DFT results

[scalar-relativistic r²SCAN] isolated neutral Ca–Rb diatomic system, lowest-energy spin-unrestricted solution found: 2M_S at R = 0.6 Å = 1, 2M_S at R = 0.7 Å = 1, 2M_S at R = 0.8 Å = 1, 2M_S at R = 0.9 Å = 1, 2M_S at R = 1 Å = 5, 2M_S at R = 1.1 Å = 3
[scalar-relativistic Hartree-Fock] isolated neutral Y–In diatomic system, lowest-energy spin-unrestricted solution found (remark: unlike r2SCAN's): 2M_S at R = 0.4 Å = 4, 2M_S at R = 0.45 Å = 4, 2M_S at R = 0.5 Å = 6, 2M_S at R = 1 Å = 4, 2M_S at R = 1.1 Å = 4, 2M_S at R = 1.2 Å = 4
[scalar-relativistic r²SCAN] isolated neutral Cl–Mn diatomic system, lowest-energy spin-unrestricted solution found: 2M_S at R = 0.2 Å = 0.00, 2M_S at R = 0.25 Å = 2, 2M_S at R = 0.3 Å = 2, 2M_S at R = 0.35 Å = 2, 2M_S at R = 0.4 Å = 2, 2M_S at R = 0.45 Å = 0.00
[scalar-relativistic ωB97M-V] isolated neutral Mn–Se diatomic system, lowest-energy spin-unrestricted solution found (remark: unlike r2SCAN's): 2M_S at R = 1.1 Å = 3, 2M_S at R = 1.3 Å = 3, 2M_S at R = 1.4 Å = 3, 2M_S at R = 1.5 Å = 3
[scalar-relativistic r²SCAN] isolated neutral Be–Rh diatomic system, lowest-energy spin-unrestricted solution found: 2M_S at R = 0.125 Å = 1, 2M_S at R = 0.15 Å = 1, 2M_S at R = 0.2 Å = 1, 2M_S at R = 0.25 Å = 1, 2M_S at R = 0.3 Å = 1, 2M_S at R = 0.35 Å = 1
[scalar-relativistic MP2] isolated neutral Os–Os atom pair, lowest-energy spin-unrestricted solution found (remark: unlike r2SCAN's): 2M_S at R = 1.3 Å = 4, 2M_S at R = 2 Å = 2
[scalar-relativistic MP2] an isolated pair of neutral Ge and Tl atoms, lowest electronic state found, spin-unrestricted (remark: unlike r2SCAN's): 2M_S at R = 2 Å = 1
[scalar-relativistic ωB97M-V] an isolated pair of neutral Ti and Co atoms, lowest electronic state found, spin-unrestricted (remark: unlike r2SCAN's): 2M_S at R = 0.45 Å = 1
[scalar-relativistic r²SCAN] isolated neutral Xe–Hg diatomic system, lowest-energy spin-unrestricted solution found: 2M_S at R = 2.6 Å = 0.00, 2M_S at R = 2.8 Å = 0.00, 2M_S at R = 3 Å = 0.00, 2M_S at R = 3.25 Å = 0.00, 2M_S at R = 3.5 Å = 0.00, 2M_S at R = 3.75 Å = 0.00
[scalar-relativistic ωB97M-V] isolated neutral P–Rb diatomic system, lowest-energy spin-unrestricted solution found (remark: unlike r2SCAN's): 2M_S at R = 0.5 Å = 2, 2M_S at R = 0.6 Å = 0.00, 2M_S at R = 2.2 Å = 0.00
[scalar-relativistic r²SCAN] isolated neutral Ti–Y diatomic system, lowest-energy spin-unrestricted solution found: 2M_S at R = 1.2 Å = 3, 2M_S at R = 1.3 Å = 3, 2M_S at R = 1.4 Å = 3, 2M_S at R = 1.5 Å = 1, 2M_S at R = 1.6 Å = 1, 2M_S at R = 1.8 Å = 1
[scalar-relativistic PBE0] isolated neutral Ge–Mo diatomic system, lowest-energy spin-unrestricted solution found (remark: unlike r2SCAN's): 2M_S at R = 1.3 Å = 2
[scalar-relativistic r²SCAN] isolated neutral Ca–Cs diatomic system, lowest-energy spin-unrestricted solution found: 2M_S at R = 2.2 Å = 1, 2M_S at R = 2.4 Å = 1, 2M_S at R = 2.6 Å = 1, 2M_S at R = 2.8 Å = 1, 2M_S at R = 3 Å = 1, 2M_S at R = 3.25 Å = 1
[scalar-relativistic r²SCAN] an isolated pair of neutral N and Ca atoms, lowest electronic state found, spin-unrestricted: 2M_S at R = 0.1 Å = 3, 2M_S at R = 0.125 Å = 3, 2M_S at R = 0.15 Å = 3, 2M_S at R = 0.2 Å = 3, 2M_S at R = 0.25 Å = 3, 2M_S at R = 0.3 Å = 1
[scalar-relativistic r²SCAN] an isolated pair of neutral Se and Pt atoms, lowest electronic state found, spin-unrestricted: 2M_S at R = 1.5 Å = 2, 2M_S at R = 1.6 Å = 2, 2M_S at R = 1.8 Å = 2, 2M_S at R = 2 Å = 2
[scalar-relativistic LDA] isolated neutral B–Ta diatomic system, lowest-energy spin-unrestricted solution found (remark: unlike r2SCAN's): 2M_S at R = 0.25 Å = 2, 2M_S at R = 0.3 Å = 2, 2M_S at R = 0.35 Å = 2, 2M_S at R = 0.7 Å = 2, 2M_S at R = 0.8 Å = 2, 2M_S at R = 1.3 Å = 0.00
[scalar-relativistic r²SCAN] isolated neutral C–P diatomic system, lowest-energy spin-unrestricted solution found: 2M_S at R = 0.3 Å = 1, 2M_S at R = 0.35 Å = 1, 2M_S at R = 0.4 Å = 1, 2M_S at R = 0.45 Å = 1, 2M_S at R = 0.5 Å = 1, 2M_S at R = 0.6 Å = 1
[scalar-relativistic LDA] an isolated pair of neutral Ar and Xe atoms, lowest electronic state found, spin-unrestricted (remark: unlike r2SCAN's): 2M_S at R = 1.3 Å = 0.00
[scalar-relativistic r²SCAN] isolated neutral H–Ag diatomic system, lowest-energy spin-unrestricted solution found: 2M_S at R = 0.25 Å = 0.00, 2M_S at R = 0.3 Å = 0.00, 2M_S at R = 0.35 Å = 0.00, 2M_S at R = 0.4 Å = 0.00, 2M_S at R = 0.45 Å = 0.00, 2M_S at R = 0.5 Å = 0.00
[scalar-relativistic r²SCAN] isolated neutral O–Hf diatomic system, lowest-energy spin-unrestricted solution found: 2M_S at R = 0.5 Å = 2, 2M_S at R = 0.9 Å = 2, 2M_S at R = 1 Å = 2
[scalar-relativistic Hartree-Fock] an isolated pair of neutral Na and Ca atoms, lowest electronic state found, spin-unrestricted (remark: unlike r2SCAN's): 2M_S at R = 0.45 Å = 3, 2M_S at R = 0.8 Å = 3
[scalar-relativistic r²SCAN] isolated neutral As–Sr diatomic system, lowest-energy spin-unrestricted solution found: 2M_S at R = 0.8 Å = 1, 2M_S at R = 0.9 Å = 1, 2M_S at R = 1 Å = 1, 2M_S at R = 1.1 Å = 1, 2M_S at R = 1.2 Å = 1, 2M_S at R = 1.3 Å = 1
[scalar-relativistic ωB97M-V] gaseous V(g) atom, unrestricted Kohn–Sham, lowest solution located: net number of unpaired spins = 3
[scalar-relativistic r²SCAN] isolated neutral Na–Zr diatomic system, lowest-energy spin-unrestricted solution found: 2M_S at R = 1.8 Å = 3, 2M_S at R = 2 Å = 3, 2M_S at R = 2.2 Å = 3, 2M_S at R = 2.4 Å = 3